Calculated properties

SrNiTiS3 in P21/m, No. 11 by r2SCAN meta-GGA → formation energy from the elements -1.6 eV per atom
Mg2Pd4Pt2P in I4/mmm, No. 139 by r2SCAN meta-GGA → formation energy from the elements -0.6 eV per atom
BaTi2TeO8 in C2/m, No. 12 by r2SCAN meta-GGA → formation energy from the elements -2.6 eV per atom
Mo2Ni6Ir in Fmmm, No. 69 by r2SCAN meta-GGA → formation energy from the elements 0.0 eV per atom
R-phase titanium nickelide in P-3, No. 147 by r2SCAN meta-GGA → formation energy from the elements -0.4 eV per atom; vs observed: TiNi (CsCl type, Pm-3m): formation enthalpy -0.345 eV/atom (298 K)
Cs3NaZn2Sn2 in Pm, No. 6 by r2SCAN meta-GGA → formation energy from the elements -0.2 eV per atom
Ru2CrSb in Fm-3m, No. 225 by r2SCAN meta-GGA → formation energy from the elements -0.1 eV per atom
SrMg5Ni2 in Immm by r2SCAN meta-GGA → formation energy from the elements 0.0 eV per atom